Computed values

| crystal | system | functional | remark | ΔE relative to the polar Pca2_1 phase [meV per formula unit] |
|---|---|---|---|---|
| P21/c monoclinic phase of ZrO2 with Dy dopants at 6.25% of cation sites and charge-neutralizing O vacancies at 1.56% of sites | fully relaxed, single Zr30Dy2O63 SQS | DFT-r2SCAN | not checked against measurements | -42.0 |